First-principles data

Within GGA-PBEsol, Zn6AsP2Br3 [P2] is found to have an As–neighbour distance averaged over the 4 closest atoms of 2.477 Å and a P–neighbour distance averaged over the 4 closest atoms of 2.299 Å.

Within r2SCAN meta-GGA, ordered Al0.25In0.5Ga0.25As0.25P0.75 [Cm] is found to have an As–neighbour distance averaged over the 4 closest atoms of 2.524 Å and a P–neighbour distance averaged over the 4 closest atoms of 2.470 Å.